Computed values

When a Ba6Mg2In(110) slab [Fmmm, #69] (11.2 Å slab) is calculated with vdW-DF, the work function Φ is 1.09 eV.

When a neutral Zn vacancy in SrMg5Zn2 [Immm] (24-atom cell) is calculated with DFT (r2SCAN), the mean radial displacement of the defect's first coordination shell (positive outward) is -0.035 Å and the largest displacement magnitude among host-lattice atoms is 0.157 Å.

When Sb_{Si} in anticotunnite Mg2Si (site fraction 1/16) is calculated with DFT (r2SCAN), the unit-cell edge length a is 7.045 Å, the b-axis length is 4.215 Å, the c lattice constant is 8.013 Å, the doped-site bond distance d_avg, averaged over the 9 nearest neighbours is 2.986 Å and the per-atom volume change ΔV/V0 is 1.437 %.

We ran BEEF-vdW on Mg_{Sb} in stephanite (Ag5SbS4) (site fraction 1/4) (remark: doubtful: it includes the strain energy of another functional's geometry) and found that its substitution energy is -0.87 eV.

When Sn_{Mg} in Mg2Pt9Ag [P4/mmm, #123] (site fraction 1/8) is calculated with r²SCAN+SOC, the density of states within about 0.4 eV of the Fermi energy is 0.740 states/eV per atom.

We ran hybrid DFT (HSE06) on Sc3Pd2Ga4 [P-6, #174] and found that its average volume per atom is 17.4 Å^3/atom.

When InAlSe3 [Cc, #9] is calculated with DFT (PBEsol), the vt (polycrystal) is 1.852 km s⁻¹ and the Debye temperature from elastic wave velocities is 205.5 K.

We ran DFT (r2SCAN) on LaCrF6 [Fm-3m, #225] (remark: doubtful) and found that its me* is 1.98 mₑ.

When neutral Va_{Zn} (site 5 of 6) in Zn6S4SeTe [Cm, #8] (supercell size: 36 atoms, reference: pure elements) is calculated with DFT (r2SCAN), the E_form is 3.71 eV.

We ran MACE-MPA-0 (machine-learned potential) on Ni2Pt2Al3Si5 [Fmm2] and found that its shear modulus (VRH average) is 46.76 GPa, its Young's modulus (Voigt–Reuss–Hill average) is 126.8 GPa, its ω_max(Γ) of the simulation cell is 351.9 cm^-1, its mixing enthalpy with respect to P4/mmm NiPtAl4 and P4/mmm NiPtSi4 is -98.64 meV/atom, its Hill-averaged Poisson ratio is 0.356 and its longitudinal sound speed in the polycrystalline material is 5.620 km s⁻¹.

When TaNbW2 [P4mm, #99] is calculated with RPA@r²SCAN, the mixing enthalpy with respect to P4/nmm NbW and P4/nmm TaW is 2.799 meV/atom.

When Ra2TlTaO6 [Fm-3m] is calculated with hybrid DFT (HSE06), the calculated largest eigenvalue gap in the neighborhood of the Fermi level is 3.714 eV and the calculated energy separation between the highest filled and lowest empty states is 3.714 eV.

When a ZrInSn2(110) slab [P4/mmm, #123] (10.9 Å slab) is calculated with mBEEF, the work function Φ is 4.22 eV.

When Sb_{S} (site 3 of 3) in Mg2Pb2S3Se [Pm, #6] (site fraction 1/12) is calculated with DFT-LDA, the substitution energy is 2.89 eV.

When an In4GaTe3Se2(11-20) slab [R-3m, #166] (8.4 Å slab) is calculated with DFT (r2SCAN), the average distance from each atom to its closest neighbor is 2.783 Å, the z_max − z_min of the slab's atomic positions is 7.062 Å and the min. internuclear distance is 2.680 Å.

When Pd5Au [C2/m, #12] is calculated with MACE-MPA-0 (machine-learned potential), the enthalpy of formation is -0.03 eV/atom.

We ran hybrid DFT (HSE06) on Ga_{Ge} in L12 Ni3Ge (site fraction 1/8) and found that its density of states within about 0.4 eV of the Fermi energy is 0.506 states/eV per atom.

When Sn3Ge5Se8 [Cm, #8] is calculated with hybrid DFT (HSE06), the calculated VBM–CBM gap is 1.30 eV.

When Ta8V3Mo [I4mm, #107] is calculated with optB88-vdW (remark: doubtful: it includes the strain energy of another functional's geometry), the enthalpy of formation is -0.01 eV/atom.

When neutral N_{i} in Au6Si [P4/mmm, #123] (supercell of 28 atoms) is calculated with DFT (r2SCAN), the density of states within about 0.4 eV of the Fermi energy is 0.290 states/eV per atom.

When Ca4CuAg3Co2O4S4 [C222, #21] is calculated with DFT (PBEsol), the average volume per atom is 14.8 Å^3/atom.

When Sc4SbTeS2 [P2/m] is calculated with DFT (PBEsol), the density of states within about 0.4 eV of the Fermi energy is 0.462 states/eV per atom, the shear modulus (VRH average) is 52.92 GPa, the Young's modulus (Voigt–Reuss–Hill average) is 132.2 GPa, the ω_max(Γ) of the simulation cell is 341.9 cm^-1, the Hill-averaged Poisson ratio is 0.250 and the longitudinal sound speed in the polycrystalline material is 5.622 km s⁻¹.

When a BaCF(010) slab [C2/m, #12] (4.3 Å slab) is calculated with r²SCAN+rVV10, the surface energy is 0.60 J m⁻².

When CoAg3Al4 [C222, #21] is calculated with DFT (PBEsol), the power reflection coefficient at 589 nm is 67.64 %, the real refractive index (589 nm) is 2.860, the optical extinction coefficient at a wavelength of 589 nm is 4.523 and the optical extinction coefficient at a wavelength of 193 nm is 1.830.

When the (10-10) surface of Pb2Sn4S3Se3 [P-3m1] (7.2 Å film) is calculated with hybrid DFT (HSE06), the calculated direct band gap is 0.948 eV.

When AgVO3 [Im-3, #204] is calculated with hybrid DFT (HSE06), the calculated VBM–CBM gap is 0.00 eV.

When neutral Va_{Co} (next to 6 Al and 2 Ga) in Co6GaAl5 [Cmmm, #65] (supercell size: 36 atoms, reference: pure elements) is calculated with hybrid DFT (HSE06) (remark: doubtful: it includes the strain energy of another functional's geometry), the E_form is 0.78 eV.

We ran DFT-LDA on Cd_{Ga} in AgGaP2Se6 [P-31c, #163] (site fraction 1/4) (remark: doubtful: the result may have an error that comes from the set-up or the analysis) and found that its calculated largest eigenvalue gap in the neighborhood of the Fermi level is 0.355 eV. As measured, undoped AgGaP2Se6 (β, trigonal) has a band gap of 1.91 eV.

When Ti_{Hf} (3-fold site) in Hf4SeS [P-6m2, #187] (site fraction 1/16) is calculated with DFT (r2SCAN), the density of states within about 0.4 eV of the Fermi energy is 0.470 states/eV per atom.

When Co_{Ga} in orthorhombic perovskite LaGaO3 (site fraction 1/8) is calculated with hybrid DFT (HSE06) (remark: doubtful: two programs disagree under PBEsol), the calculated energy separation between the highest filled and lowest empty states is 2.934 eV, the total spin magnetic moment of the cell is 4 Bohr magnetons and the maximum atom-resolved spin moment is 3.161 Bohr magnetons.

When the (010) surface of HfTiMo2N4 [C2/m] (5.8 Å film) is calculated with DFT-LDA (remark: doubtful: it includes the strain energy of another functional's geometry), the surface energy is 2.52 J m⁻².

We ran DFT (PBEsol) on Li_{Ni} in wolframite-type NiMoO4 (Li doping level: 12.5%) (remark: not the ground state) and found that its total spin magnetic moment of the cell is 13 Bohr magnetons and its maximum atom-resolved spin moment is 1.394 Bohr magnetons.